Computed values

Task: estimate the DD-r²SCAN result for the oxygen vacancy in rutile (TiO2) (spin state with total moment 1 μB for defect charge +1 and 2 μB for defect charge 0) (remark: depends on the cell's size).
Answer: (+1/0) level relative to the valence band maximum 3.19 eV and (+1/0) level's depth below the conduction band minimum 0.28 eV

Q: What does PBEsol ΔSCF on r²SCAN+rVV10 geometries give for an O atom (in C4H12O4Ti; bonded to C and Ti, and to Si of the surface) of reacted Ti(OMe)4 (turned into C4H12ClO4Ti (with Cl from the slab, on Si)) on silicon (100) surface in the 2×1 reconstruction with one chlorine atom bonded to each dimer atom (coverage 0.85 × 10¹⁴ cm⁻²) (remark: its lab check passed, but had no case like this; other products may be lower)?
A: The O 1s BE (vs. E_vac of the adsorbate-free surface, one-point calibration to experiment) is 537.79 eV.

Task: estimate the LAK on r²SCAN geometries result for a Zn atom (bonded to 4 O; 3.77 Å from the defect) at an O vacancy holding one H (charge -1; as H on metal; the missing O was bonded to 3 In; nearest metals In at 1.7 Å, In at 1.7 Å, In at 2.2 Å, Zn at 3.1 Å and Zn at 3.3 Å) in amorphous InGaZnO4 of low density (4.75 g/cm³) (remark: such values missed their lab check; a learned potential made the glass; it may ionize in a larger cell; metals trap two of the electrons, and in HSE06 such forms are almost never as stable as charge +1).
Answer: C_Q (e²qQ/h) of ⁶⁷Zn 32.3 MHz

Q: What does DD-PBE0 on HSE06 geometries give for Al on Hf's site next to Nb on Hf's site in monoclinic HfO2 [P21/c] (charge -1, spin 1/2, about C1 symmetry, nucleus: Nb with 7 O at 2.02 to 2.25 Å, part of the defect and with the most spin) (remark: transition-metal guests' couplings missed their lab check; the orbital term is left out, and may be large)?
A: The axial part (A∥ − A_iso)/2 of the niobium-93 hyperfine tensor is 105 MHz.

Task: estimate the r²SCAN-D4 on a saddle from the learned potential OrbMol-v2 result for the ligand redistribution Ga(C2H5)3(g) + In(CH3)3(g) → Ga(C2H5)2(CH3)(g) + In(C2H5)(CH3)2(g) (remark: not checked against measurements; DFT didn't confirm this saddle).
Answer: singlet transition-state energy without ZPE relative to the free reactants -49.7 kJ mol⁻¹

Q: What does rev-vdW-DF2//r²SCAN+rVV10 give for atomic N adsorbed on bare 4H-SiC(11-20) (coverage of 0.93 × 10¹⁴ cm⁻²) (remark: the same calculation in r2SCAN+rVV10 missed its lab check; a bond of the surface opens)?
A: The adsorption energy, negative when adsorption is favourable is -4.62 eV and the E(adsorbate/surface) − E(surface) − ½E(N2) is 0.54 eV.

Q: What does HSE06 on r²SCAN geometries give for bromine-doped CdTe (F-43m) with a dopant concentration of 9.0×10²⁰ atoms/cm³ (6.25% of the tellurium replaced) (periodic dopant array, charge state q = 0, cell fixed to the undoped r2SCAN+rVV10 lattice, no SOC) (remark: not checked against measurements)?
A: The doped-to-undoped band velocity ratio at the Fermi surface, corrected for supercell band folding is 0.98, the unfolded spectral weight at the Fermi level is 74 %, the site-projected band weight on Br (Fermi surface) is 4.0 % and the projected weight of the undoped band on the atom to be replaced, at the Fermi surface is 2.9 %.

Q: What does DFT-HSE06 give for the •As(Ga2As) dangling bond near the Al2O3/GaAs(001) interface with As termination (1.6 Å into the GaAs from interface 2, the lower As-terminated (001) face of GaAs against Al2O3, total charge 0, reaction: As-H → H in one of that atom's back bonds) (remark: one path at one site in one model; the bonds that change differ from those named; the reactants have a lower arrangement; not checked against measurements)?
A: The energy of the initial state relative to the neutral passivated site alone is 0.29 eV.

Task: estimate the G0W0@ωB97X-D3(BJ)//ωB97X-D3(BJ) result for gaseous Co(PF3)2 (name: bis(trifluorophosphine)cobalt) (remark: not checked against measurements).
Answer: binding energy of occupied level 1 counted down from the HOMO, degenerate levels counted once 7.1 eV, binding energy of occupied level 2 counted down from the HOMO, degenerate levels counted once 7.6 eV, binding energy of occupied level 3 counted down from the HOMO, degenerate levels counted once 8.0 eV, binding energy of occupied level 4 counted down from the HOMO, degenerate levels counted once 8.0 eV, binding energy of occupied level 5 counted down from the HOMO, degenerate levels counted once 8.1 eV and binding energy of occupied level 6 counted down from the HOMO, degenerate levels counted once 8.4 eV

Task: estimate the RPBE//r²SCAN+rVV10 result for the reaction AlHMe2 → AlMe2* + H* (dissociative adsorption) on bare Ta(110) (1.23 nm² cell) (remark: not checked against measurements).
Answer: reaction energy from separated reactants to product -2.20 eV

Q: What does DFT-HSE06 give for B on Ga's site next to Zn on Ga's site in wurtzite GaN [P63mc] (in its lowest form at each charge) (remark: not checked against measurements)?
A: The (0/-1) level relative to the valence band maximum is 0.59 eV, the shift per unit pressure of the (0/-1) defect level measured from the valence band edge, ET − EV is -42 meV/GPa and the pressure dependence of the (0/-1) level depth below EC, d(EC − ET)/dP is 80 meV/GPa.

Task: estimate the r²SCAN+rVV10//rev-vdW-DF2 result for the reaction N2H4* → 2 NH2* on Rh(211) precovered with 1.7 hfac per nm² (1.78 nm² cell, hfac: hexafluoroacetylacetonate) (remark: the same calculation in rev-vdW-DF2 missed its lab check on clean surfaces' barriers; the layer has a lower arrangement that the search missed; the search may have missed a lower arrangement of the layer; the slab's lower magnetic state isn't used; the clean surface's cell may differ in width).
Answer: ETS(covered) − ETS(clean), both relative to the gas phase -0.38 eV